Computed values

With r2SCAN+rVV10, we obtain for a cluster of 2 Ru atoms on α-cristobalite SiO$_2$(101) terminated by 2.4 OSi(CH3)3 and 2.4 OH groups per square nanometer (remark: this method missed its lab check; reactions weren't searched for, so a lower one may exist) a relative energy of the surface-bond-cleaving geometry versus the lowest-lying intact geometry of -1.88 eV.
Calculations on Ti ad-cluster of 6 atoms on Pt(111) with r2SCAN+rVV10 (remark: this method missed its lab check; reactions weren't searched for, so a lower one may exist) yield a relative energy of the surface-bond-cleaving geometry versus the lowest-lying intact geometry of -7.15 eV.